Calculated properties

- diamond cubic Si (Fd-3m), vacancy of Si next to interstitial H, charge 0, spin 1/2, about Cs symmetry, nucleus: Si with 3 Si at 2.35 to 2.49 Å, 3.72 Å from the atom with the most spin, mean of 2 alike: DD-PBE0 on HSE06 geometries Voronoi atomic spin population ρ 0.024 electrons
- 3C-SiC, interstitial Si, 3C polytype, charge +1, spin 1/2, about Cs symmetry, nucleus: Si with 4 C at 1.80 to 1.93 Å and 1 Si at 2.32 Å, 2.32 Å from the atom with the most spin: PBEsol on HSE06 geometries (remark: this charge is never the stable one; the state is in doubt) Voronoi atomic spin population ρ 0.022 electrons
- m-HfO2, N at an interstitial site complexed with F at the O position, charge +1, spin 1/2, on the O site with 3 Hf at a mean 2.08 Å, about C1 symmetry, nucleus: Hf with 6 O at 2.11 to 2.21 Å, 1 N at 2.20 Å and 1 F at 2.26 Å, 2.2 Å from the atom with the most spin: HSE06 hybrid DFT (remark: this charge is never the stable one) Voronoi atomic spin population ρ -0.005 electrons, d-projected spin magnetization within the atom's PAW sphere -0.007 electrons